DFT-HSE06 gives RhPt8 (I4/mmm) (uniaxial strain ∥ [001]: -0.75%) a calculated band gap of 0.0 eV.
DFT-HSE06 gives CdZn5Se4Te2 (P31m) (+1.6% biaxial strain in the (0001) plane) a calculated band gap of 1.9 eV.
DFT-r2SCAN predicts that Ni4ZnGaN2 (P-6m2) has a calculated band gap of 0.0 eV.
DFT-PBEsol predicts that La4Cu4As3P (Imm2) (at 3 GPa) has a calculated band gap of 0.0 eV.